r2SCAN predicts that a Ga atom (with a share of the trapped electrons; neighbours O at 1.89, 1.93 and 1.96 Å; nearest metal Ga at 2.63 Å; 1.49 Å from the defect) at an O vacancy (charge 0; the missing O was bonded to 3 Ga; nearest metals Ga at 1.5 Å, Ga at 1.5 Å, Ga at 2.4 Å, Ga at 3.0 Å and Ga at 3.0 Å) in amorphous InGaO_x (In/Ga = 1/2) (remark: not checked against measurements; a learned potential made the glass; with the core hole its sign may differ) has a Ga 1s binding energy shift in the initial-state approximation, relative to the Ga mean in the pristine film of 0.63 eV and a Ga 1s BE shift (initial state only, same atom, defective minus pristine) of 0.20 eV.

r2SCAN predicts that a Ga atom (bonded to 4 O; 3.85 Å from the defect) at an O vacancy with one H 2.0 Å away (charge -1; as H on metal; the missing O was bonded to 3 Ga; the metals nearest to the vacant site are Ga at 1.2 Å, Ga at 1.5 Å, Ga at 2.9 Å, Ga at 3.3 Å and Ga at 3.5 Å) in amorphous GaZnO_x (Ga/Zn = 5/1) (remark: not checked against measurements; a learned potential made the glass; metals trap two of the electrons; includes a lasting rearrangement of the glass; without the cell's charged background, about 0.2 eV higher per unit of positive charge; with the core hole its sign may differ) has a Ga 1s binding energy shift in the initial-state approximation, relative to the Ga mean in the pristine film of 0.07 eV and a Ga 1s BE shift (initial state only, same atom, defective minus pristine) of 0.00 eV.

r2SCAN gives a Ga atom (bonded to 4 O; 3.38 Å from the defect) at interstitial H (charge -1; as a hydroxyl; nearest metals Ga at 2.3 Å, Ga at 2.3 Å, Ga at 2.4 Å, Ga at 2.5 Å and Ga at 2.9 Å) in amorphous Ga2O3 (remark: not checked against measurements; a learned potential made the glass; metals trap two of the electrons; includes a lasting rearrangement of the glass; without the cell's charged background, about 0.2 eV higher per unit of positive charge; with the core hole its sign may differ) a Ga 1s binding energy shift in the initial-state approximation, relative to the Ga mean in the pristine film of -0.03 eV and a Ga 1s BE shift (initial state only, same atom, defective minus pristine) of -0.01 eV.

r2SCAN predicts that a Ga atom (bonded to 5 O; 3.25 Å from the defect) at interstitial H (charge -1; as a hydroxyl; nearest metals Ga at 2.2 Å, Ga at 2.3 Å, In at 2.7 Å, Ga at 3.3 Å and Ga at 3.6 Å) in amorphous InGaO_x (In/Ga = 1/5) (remark: not checked against measurements; a learned potential made the glass; the structure isn't a minimum in HSE06; it may ionize in a larger cell; metals trap two of the electrons, and in HSE06 such forms are almost never as stable as charge +1; without the cell's charged background, about 0.2 eV higher per unit of positive charge; with the core hole its sign may differ) has a Ga 1s binding energy shift in the initial-state approximation, relative to the Ga mean in the pristine film of 0.06 eV and a Ga 1s BE shift (initial state only, same atom, defective minus pristine) of -0.10 eV.

r2SCAN gives a Ga atom (bonded to 5 O; 3.89 Å from the defect) at an O vacancy holding one H (charge -1; as H on metal; the missing O was bonded to 1 In, 1 Ga and 1 Zn; nearest metals In at 1.9 Å, Ga at 2.0 Å, Zn at 2.4 Å, In at 2.5 Å and Ga at 3.0 Å) in amorphous In-Ga-Zn-O (In:Ga:Zn = 3:2:1) (remark: not checked against measurements; a learned potential made the glass; it may ionize in a larger cell; metals trap two of the electrons, and in HSE06 such forms are almost never as stable as charge +1; includes a lasting rearrangement of the glass; without the cell's charged background, about 0.2 eV higher per unit of positive charge; with the core hole its sign may differ) a Ga 1s binding energy shift in the initial-state approximation, relative to the Ga mean in the pristine film of 0.41 eV and a Ga 1s BE shift (initial state only, same atom, defective minus pristine) of 0.24 eV.

r2SCAN predicts that a Ga atom (bonded to 4 O; to 5 O without the defect; 2.31 Å from the defect) at an O vacancy with one H 2.2 Å away (charge -1; as H on metal; the missing O was bonded to 1 Ga and 3 Zn; the metals nearest to the vacant site are Zn at 1.5 Å, Zn at 1.9 Å, Zn at 2.1 Å, Ga at 2.3 Å and Ga at 3.4 Å) in amorphous Ga-Zn oxide (Ga:Zn = 1:1) (remark: not checked against measurements; a learned potential made the glass; the structure isn't a minimum in HSE06; metals trap two of the electrons; without the cell's charged background, about 0.2 eV higher per unit of positive charge; with the core hole its sign may differ) has a Ga 1s binding energy shift in the initial-state approximation, relative to the Ga mean in the pristine film of 0.19 eV and a Ga 1s BE shift (initial state only, same atom, defective minus pristine) of 0.65 eV.

r2SCAN predicts that a Ga atom (bonded to 4 O; to 5 O without the defect; 3.56 Å from the defect) at an O vacancy (charge +2; the missing O was bonded to 1 Ga and 2 Zn; nearest metals Zn at 1.8 Å, Ga at 1.9 Å, Zn at 2.2 Å, Ga at 3.1 Å and Zn at 3.4 Å) in amorphous GaZnO_x (Ga/Zn = 1/2) (remark: not checked against measurements; a learned potential made the glass; includes a lasting rearrangement of the glass; without the cell's charged background, about 0.2 eV higher per unit of positive charge; with the core hole its sign may differ) has a Ga 1s binding energy shift in the initial-state approximation, relative to the Ga mean in the pristine film of 0.30 eV and a Ga 1s BE shift (initial state only, same atom, defective minus pristine) of 0.25 eV.

r2SCAN predicts that a Ga atom (bonded to 4 O; 3.59 Å from the defect) at an O vacancy with one H 2.8 Å away (charge -1; as H on metal; the missing O was bonded to 2 Ga and 1 Zn; the metals nearest to the vacant site are Ga at 1.5 Å, Ga at 1.5 Å, Zn at 2.6 Å, Ga at 3.5 Å and Zn at 3.5 Å) in amorphous GaZnO_x (Ga/Zn = 2/1) (remark: not checked against measurements; a learned potential made the glass; metals trap two of the electrons; without the cell's charged background, about 0.2 eV higher per unit of positive charge; with the core hole its sign may differ) has a Ga 1s binding energy shift in the initial-state approximation, relative to the Ga mean in the pristine film of -0.26 eV and a Ga 1s BE shift (initial state only, same atom, defective minus pristine) of 0.12 eV.